Calculated properties

Co5Mg4Te3O18 [C2/c, #15]
functional: r2SCAN+U shifted to the HSE06 gap
direct absorption onset at α = 1 μm⁻¹: 4.00 eV
theoretical E_onset − Eg: 0.83 eV
direct absorption onset at α = 10 μm⁻¹: 4.72 eV
direct absorption coefficient at 589 nm: 0.00 per μm
ideal solar cell efficiency for a 0.5 μm thick absorber with direct absorption only: 0.5 %

MgBa3Si2O8 [P-3, #147]
functional: r2SCAN shifted to the HSE06 gap
direct absorption onset at α = 1 μm⁻¹: 6.82 eV
theoretical E_onset − Eg: 0.21 eV
direct absorption onset at α = 10 μm⁻¹: 7.28 eV
direct absorption coefficient at 589 nm: 0.00 per μm
ideal solar cell efficiency for a 0.5 μm thick absorber with direct absorption only: 0.0 %